According to r2SCAN+rVV10 and r2SCAN, InAsSe₃ [Cmc2₁] has a strongest Raman line of 102 cm-1, a strongest Raman line percent of area of 19, a strongest Raman line efficiency of 16000 ×10⁻⁹ per cm per sr, a total Raman efficiency of 87000 ×10⁻⁹ per cm per sr and a mean electronic permittivity of 11.97. According to DFT (r2SCAN), NaClO₃ [P2₁3] has a strongest Raman line of 943 cm-1, a strongest Raman line percent of area of 39, a strongest Raman line efficiency of 120 ×10⁻⁹ per cm per sr, a total Raman efficiency of 320 ×10⁻⁹ per cm per sr and a mean electronic permittivity of 2.32. As measured, NaClO3 (P213) has an electronic permittivity of 2.26 (square of refractive index, labelled sodium D line). According to r2SCAN+rVV10 and r2SCAN, 2H-WS2 [P63/mmc] has a strongest Raman line of 356 cm-1, a strongest Raman line percent of area of 59, a strongest Raman line efficiency of 2100 ×10⁻⁹ per cm per sr, a total Raman efficiency of 3500 ×10⁻⁹ per cm per sr and a mean electronic permittivity of 10.65. In experiments on WS2 (3R, R3m), the electronic permittivity is 6.8 (along c, from reflectance at 0.83 um, at liquid-nitrogen temperature). According to DFT (r2SCAN), alpha-LaSc₃(BO₃)₄ has a strongest Raman line of 1247 cm-1, a strongest Raman line percent of area of 8, a strongest Raman line efficiency of 18 ×10⁻⁹ per cm per sr, a total Raman efficiency of 230 ×10⁻⁹ per cm per sr and a mean electronic permittivity of 3.50.